- Hf$_{3}$Co$_{2}$RuSn$_{3}$ in P-62m: r2SCAN density 11.50 g/cm³, energy above competing phases 46 meV/atom, cohesive energy 5.37 eV/atom, states at Fermi level 0.38 per eV per atom
- NiZn2 in P4/mmm: r2SCAN density 7.20 g/cm³, cohesive energy 2.72 eV/atom, states at Fermi level 0.33 per eV per atom
- Mg$_{2}$RuH$_{6}$ in Fm-3m: r2SCAN density 3.59 g/cm³, energy above competing phases -94 meV/atom, cohesive energy 3.04 eV/atom
- AuSnF$_{6}$ in P-1: r2SCAN density 5.97 g/cm³, energy above competing phases 18 meV/atom, cohesive energy 3.51 eV/atom
- GdMg5Cu2 in Immm: r2SCAN density 4.06 g/cm³, energy above competing phases 41 meV/atom, cohesive energy 2.62 eV/atom, states at Fermi level 0.46 per eV per atom
- YPdGa$_{2}$ in Cmcm: PBEsol density 7.76 g/cm³, states at Fermi level 0.41 per eV per atom
- LaAu$_{3}$Br$_{6}$ in R-3: PBE density 5.35 g/cm³, energy above competing phases 42 meV/atom, cohesive energy 3.01 eV/atom
- Co2AsO3Cl in Ama2: r2SCAN+U density 3.38 g/cm³